{"compound": "TiWCu4", "space_group": "F-43m, No. 216", "system": "Ta-on-W substitution, 25% Ta substitution", "method": "PBE", "density of states within about 0.4 eV of the Fermi level [states/eV per atom]": 1.082, "spin polarisation near the Fermi level [%]": -8.59, "net spin moment of the cell [μB]": 7.879, "largest spin moment on one atom [μB]": 0.760}
{"compound": "rock-salt PbTe", "space_group": "Fm-3m", "system": "(001) surface, 6.4 Å film", "method": "HSEsol", "electron affinity [eV]": 3.20, "lab value": "PbTe (Fm-3m): electron affinity 4.6 eV"}
{"compound": "InGa2PAs2(100)", "space_group": "Imm2, No. 44", "system": "6.1-Å-thick slab", "method": "HSE06@PBE", "theoretical smallest direct gap [eV]": 1.470}
{"compound": "InSb", "system": "(110) slab, ~11 Å thick", "method": "r2SCAN", "ionization potential [eV]": 4.71}
{"compound": "Be2Al3GaO8", "space_group": "Pm, No. 6", "system": "Ge-on-Al substitution (site 2 of 3), 1 out of 9", "method": "r2SCAN+D3(BJ)-ATM", "remark": "doubtful: it includes the strain energy of another functional's geometry", "substitution energy [eV]": 6.36}
{"compound": "CaFeCoAs2(100)", "space_group": "I-4m2, No. 119", "system": "5.8-Å-thick slab", "method": "PBE", "remark": "doubtful: the cell's symmetry or starting geometry may have kept it from a lower structure", "work function [eV]": 3.97}
{"compound": "Li3PS4", "space_group": "Fmm2", "system": "under -0.75% of biaxial strain in the (110) plane (on the ordered crystal's own axes)", "method": "PBE+D3(BJ)", "theoretical widest gap near the Fermi level [eV]": 2.789, "theoretical gap between filled and empty levels [eV]": 2.789}
{"compound": "Ni2TlS2(101)", "space_group": "I4/mmm, No. 139", "system": "3.6-Å-thick slab", "method": "LDA", "work function [eV]": 4.71}
{"compound": "Al(111)", "system": "6.9-Å-thick slab", "method": "r2SCAN", "mean distance to the nearest neighbour [Å]": 2.810, "distance between the film's outermost nuclei [Å]": 4.576, "shortest distance between two atoms [Å]": 2.810}
{"compound": "tetragonal SiS2", "space_group": "I-42d", "system": "(110) surface, 7.6 Å film", "method": "TPSS", "ionization potential [eV]": 6.85}
{"compound": "SnSi5", "space_group": "P3m1, No. 156", "system": "neutral Si vacancy (site 5 of 5), 24-site supercell", "method": "WC", "remark": "doubtful", "net spin moment of the cell [μB]": 0.452, "largest spin moment on one atom [μB]": 0.089}
{"compound": "fcc Co(111)", "system": "12.0-Å-thick slab", "method": "PW91", "work function [eV]": 5.11, "lab value": "Co (fcc, Fm-3m): work function 5 eV"}
{"compound": "Zn4SSeTe2", "space_group": "Cm", "system": "neutral Zn-on-S antisite, 32-atom cell, from the pure elements", "method": "PBE", "formation energy [eV]": 3.78}
{"compound": "Sb4SeTe5", "space_group": "C2/m", "system": "(010) surface, 6.3 Å film", "method": "PBE+D3(BJ)", "remark": "doubtful: it includes the strain energy of another functional's geometry", "surface energy [J/m²]": 0.76}
{"compound": "InAlO3", "space_group": "C2/m, No. 12", "system": "neutral O vacancy (site 1 of 3), 30-atom cell, chemical potentials of the pure elements", "method": "MACE-MPA-0 (machine-learned potential)", "formation energy [eV]": 5.29}
{"compound": "GaAl2PAs2(11-20)", "space_group": "P3m1, No. 156", "system": "4.0-Å-thick slab", "method": "PBE0@PBE", "theoretical band gap [eV]": 3.29}
{"compound": "PtPdSi", "space_group": "I-4m2", "system": "neutral O interstitial, under +3% of biaxial strain in the (001) plane, 24-atom cell", "method": "PBEsol", "density of states within about 0.4 eV of the Fermi level [states/eV per atom]": 0.342}
{"compound": "TaTe2", "space_group": "P63/mmc, No. 194", "method": "LDA", "density of states within about 0.4 eV of the Fermi level [states/eV per atom]": 0.589}
{"compound": "bct In(100)", "system": "6.7-Å-thick slab", "method": "LDA", "remark": "doubtful", "density of states within about 0.2 eV of the Fermi level [states/eV per atom]": 0.621}
{"compound": "InAl2As3", "space_group": "I-4m2, No. 119", "method": "LDA", "theoretical smallest direct gap [eV]": 1.043}
{"compound": "GaAl3P3As(11-20)", "space_group": "R3m, No. 160", "system": "3.9-Å-thick slab", "method": "PBEsol", "electron affinity [eV]": 3.84}
{"compound": "GeBi2Te4", "space_group": "R-3m", "system": "sheet, 2 layers", "method": "PW91", "theoretical smallest direct gap [eV]": 0.518, "lab value": "bulk GeBi2Te4 (R-3m): band gap 0.18 eV"}
{"compound": "TiNb2CN2", "space_group": "P-3m1, No. 164", "method": "RPBE", "density of states within about 0.4 eV of the Fermi level [states/eV per atom]": 0.435}
{"compound": "beta-FeB(001)", "system": "4.0-Å-thick slab", "method": "PBEsol", "work function [eV]": 4.87, "lab value": "FeB (Pnma): work function 3.6 eV"}